Simulation summary

crystal & symmetry & method & net moment [μB per atom] \\
\hline
SnGe3 & P-4m2 & r2SCAN+rVV10 & 0.00 \\
Sn7GeO16 & C2 & r2SCANh & 0.00 \\
NaAcS$_2$ & I4$_1$/amd & r2SCAN+rVV10 & 0.00 \\
Sc$_4$Sb$_2$O & I4/mmm & r2SCAN+rVV10 & 0.00 \\